Calculated properties

[r2SCAN+U] Li3MnRhO6 (C2): electron mass 2° off the [10−1] direction = 3.1 mₑ, electron effective mass along b = 11 mₑ, effective electron mass m*_e (∥ [101]) = 12 mₑ
[r2SCAN] TlNdMo2O8 (No. 126): energy offset between the first and second valence bands = 0.00 eV
[HSE06] Rb2Y2BiO6 (No. 12): calculated electronic band gap = 0.94 eV
[r2SCAN+U] CoCrTeO6 (No. 163): electronic density of states N(E_F) with SO coupling = 0.27 per eV per atom